Computed values

crystal  space group  case  experiment  functional  remark  result
Hf2ZrS3Se3  P3m1  -1.5% biaxial strain in the (0001) plane  -  rev-vdW-DF2  -  V/N 23 Å³/atom
WC-type MoN  P-6m2  -  a = 2.86, c = 2.8 Å (Bh (WC type)); MoN (hexagonal): density 9.2 g/cm³ (298 K)  DFT-PBE  -  ρ_calc 8.984 g/cm^3; mean nearest-neighbour distance 2.185 Å; cell length a 2.870 Å; lattice parameter c 2.849 Å; average N-site bond length (6 nearest neighbors) 2.185 Å
TiSiO4  No. 216  -  -  SevenNet-0+D3(BJ) (machine-learned potential)  -  lowest zone-centre optic mode frequency (negative when imaginary) -49.59 cm^-1
diamond cubic Si  Fd-3m  -  band gap 1.17 eV (0 K)  GW (G₀W₀@PBE)  -  calculated E_g 1.2 eV
TiMoAlC  P-3m1  -  -  revPBE  -  near-Fermi-level density of states (DOS, window half-width ≈ 0.2 eV) 0.319 states/eV per atom
KCuVN2  No. 115  -  -  DFT-PBEsol  -  total magnetic moment per atom 0.2 μB per atom
LiB  No. 194  sheared by +4.5% between the [0001] and [1-100] axes  -  DFT-PBEsol  -  mean nearest-neighbour distance 1.934 Å; min. Li–1NN distance 2.314 Å; longest center-to-vertex distance in the Li coordination polyhedron 2.314 Å
ordered Ta0.5Nb0.5N  No. 187  ε_biax = -2.4% in the (0001) plane  -  DFT (LDA)  -  near-Fermi-level density of states (DOS, window half-width ≈ 0.2 eV) 0.070 states/eV per atom
ordered Sn0.375Si0.125Ge0.5  No. 215  ε_biax = +1.2% in the (001) plane  -  optB88-vdW  -  near-Fermi-level density of states (DOS, window half-width ≈ 0.2 eV) 0.020 states/eV per atom
ZrHf2O6  No. 21  in the GeHf2O6 lattice  -  HSE06@PBE  -  calculated E_g^dir 6.102 eV
α-MgCl2  -  -  -  PET-OMAD-S+D3(BJ) (machine-learned potential)  -  bulk modulus B 26 GPa
ordered Ta0.2Nb0.8N  No. 12  pressure: 15 GPa  -  MACE-MPA-0 (machine-learned potential)  -  V/N 11 Å³/atom
ordered AlP0.5Sb0.5  No. 156  uniaxial [11-20] strain of -1.5%  -  PBEsol+D3  -  lowest zone-centre optic mode frequency (negative when imaginary) 58.82 cm^-1
MoTiN2  No. 123  -  -  r²SCAN+rVV10  -  mean carrier speed at the Fermi energy 5.614 10⁵ m/s
SnSi3Ge4  Amm2  -3% biaxial strain in the (001) plane  -  DFT-PBE  -  calculated E_g 0.0 eV
B5AlN3Sb3  No. 6  -  -  PET-OMAD-S (machine-learned potential)  without LO-TO splitting  highest Γ-point phonon frequency 1277 cm^-1
Ge3Si3N8  C2  +4.5% biaxial strain in the (100) plane, other dimensions held  -  PET-OMAD-S (machine-learned potential)  -  strain energy per atom 60.57 meV/atom; average in-plane normal stress (+ tensile, − compressive) 18.99 GPa
CaSnO3  No. 99  -  -  DFT (LDA)  -  calculated E_g^dir 2.471 eV
ordered AlAs0.5Sb0.5  No. 115  (001) in-plane biaxial strain of +3%, no out-of-plane cell relaxation  -  SevenNet-l3i5 (machine-learned potential)  -  strain energy per atom 17.56 meV/atom; average in-plane normal stress (+ tensile, − compressive) 3.226 GPa
ordered GaAs0.5Sb0.5  No. 31  -  -  DFT-PBEsol  -  bulk modulus B 58 GPa
Hf3TaSe8  -  ultrathin sheet  -  PET-OMat-S (machine-learned potential)  -  formation energy -1.2 eV per atom
Nb4C3  R-3m  -  a = 3.14, c = 30.1 Å (laitakarite type)  DFT-PBEsol  -  cell length a 3.121 Å; lattice parameter c 30.41 Å; ρ_calc 7.914 g/cm^3; mean nearest-neighbour distance 2.180 Å
B2 CoGa  -  in the CoAl lattice  -  revPBE  -  near-Fermi-level density of states (DOS, window half-width ≈ 0.2 eV) 0.600 states/eV per atom; mean carrier speed at the Fermi energy 2.549 10⁵ m/s; largest on-site spin moment 0.000 μB
BiSbS3  -  ultrathin sheet  -  WC  without LO-TO splitting  highest Γ-point phonon frequency 280 cm^-1
TiSnS4  No. 164  -  -  DFT (LDA)  without LO-TO splitting  highest Γ-point phonon frequency 374 cm^-1
w-BN  P63mc  -1% biaxial strain in the (11-20) plane  -  DFT-PBEsol  -  strain along the (11-20) plane normal 0.224 %
In8WSSe6  P3m1  at 1.5 GPa  -  rVV10  -  calculated E_g 0.0 eV
Ta3VS10  Pm  -  -  PET-MAD-S 1.6 (machine-learned potential)  doubtful: it relaxed to a cell whose proportions differ from the given one's by over 8%  lowest zone-centre optic mode frequency (negative when imaginary) 24.17 cm^-1
AuBiTe2  No. 156  -  -  RPBE  -  near-Fermi-level density of states (DOS, window half-width ≈ 0.2 eV) 0.275 states/eV per atom; mean carrier speed at the Fermi energy 4.418 10⁵ m/s
NaZnSb  P4/nmm  -  -  r²SCAN+D3(BJ)  -  near-Fermi-level density of states (DOS, window half-width ≈ 0.2 eV) 0.065 states/eV per atom
Pb4SSeTe2  No. 10  -  -  PET-OMat-S (machine-learned potential)  -  bulk modulus B 43 GPa
Ta3W2Pt5  No. 123  -  -  revTPSS  doubtful  near-Fermi-level density of states (DOS, window half-width ≈ 0.2 eV) 0.705 states/eV per atom